First-principles data

DFT-PBE gives SrWO₄ [I4₁/amd] (on the lattice of CaWO4) a computed smallest direct gap of 4.572 eV.
PBE+U predicts that TiMn3P4O16 [Pm] has a lattice constant a of 4.976 Å, a lattice constant b of 6.045 Å, a lattice constant c of 9.973 Å and a β of the conventional cell of 90.00 °.
DFT-PBE predicts that SnGe₉Si₆ [P3m1] (+1% uniaxial strain along [0001]) has a volume of 23.3 Å³/atom.
DFT-r2SCAN predicts that BiRuO₃ [R3c] (-3.6% biaxial strain in the (0001) plane) has a volume of 12.4 Å³/atom.
DFT (LDA) gives TaNb2C3 [P-3m1] (on the lattice of TaNb2N3) a computed band gap of 0.00 eV.
GFN1-xTB (tight binding) gives a 2D slab of Mo₂S₃Se (-0.5% biaxial strain in its plane) an energy relative to the unstrained cell of 0.508 meV/atom and a mean in-plane stress, positive in tension of -0.528 N/m.
SCAN predicts that BaSrMn₂O₆ [P6̄m2] (spins alternating (0001) planes) has a net magnetic moment of 0.00 μB/atom.
revPBE predicts that RuCoAl₂ [P2₁] has a density of states within about 0.2 eV of the Fermi level of 0.745 states/eV per atom.